Computed values

At the mBEEF level, Au₂In₅Sr [C2/m] shows a mean density of states in a window of roughly ±0.2 eV centred on E_F of 0.324 states/eV per atom.
At the SG4 level, AsCs₂LiNa₃P [Pm] shows a theoretical VBM–CBM gap of 0.32 eV.
According to r²SCAN, AuCoS₂ [R3̄m] (remark: without LO-TO splitting) has a highest-frequency Γ mode without LO–TO splitting of 439 cm-1.
At the PET-OMat-S (machine-learned potential) level, Nb₃Ta₂V [R3̄m] shows an average volume per atom of 18.0 Å³ per atom.
According to EAM (force field), AgAl₃Cu [I4mm] has a wavenumber of the lowest-lying optical phonon at the Brillouin zone centre (negative if imaginary) of 73.05 cm-1.
According to AM05, AlNiP [F4̄3m] has a ΔE_f of -0.56 eV atom⁻¹.
At the r²SCAN level, La2ScSnN [P4/mmm] shows an average volume per atom of 24.1 Å³ per atom.
At the HSE06 level, Ta₂W₃Zr [P2/m] (on the lattice of TiTa2W3) shows a mean density of states in a window of roughly ±0.2 eV centred on E_F of 0.776 states/eV per atom.
According to WC, perovskite AlCTi₃ (+1.2% biaxial strain in the (001) plane) has a theoretical VBM–CBM gap of 0.00 eV.
According to r²SCAN, Al₂PdPtZr₂ [P6̄m2] has an elastic stiffness constant C33 of 141.9 GPa, an elastic stiffness constant C44 of 37.59 GPa, a Drude plasma energy ħω_p averaged over directions of 5.150 eV, an intraband plasma frequency ω_p (E ∥ ab) of 3.398 eV, a free-carrier plasma energy in the c direction of 7.515 eV and a ⟨ρλ⟩ (orientational average) of 10.65 10⁻¹⁶ Ω m².
According to rVV10, As₈CoFeMn₂ [C2/m] has a net magnetization of 0.16 Bohr magnetons per atom.
At the SevenNet-0 (machine-learned potential) level, Ge₂ScY [Amm2] shows a ΔE_f of -0.87 eV atom⁻¹.
At the LDA level, AgSnTiZn [P4mm] shows a mean density of states in a window of roughly ±0.2 eV centred on E_F of 0.569 states/eV per atom and an average v_F of 3.265 10⁵ m/s.
According to r²SCAN, Ga₂MnRu₃ [P3̄m1] has a wavenumber of the lowest-lying optical phonon at the Brillouin zone centre (negative if imaginary) of 146.3 cm-1.
According to r²SCAN, Al₂As₂InN [Imm2] (-0.75% biaxial strain in the (100) plane) (remark: without LO-TO splitting) has a highest-frequency Γ mode without LO–TO splitting of 734 cm-1.
According to HISS, Cs₃CuF₆ [P1̄] (remark: without LO-TO splitting) has a highest-frequency Γ mode without LO–TO splitting of 518 cm-1.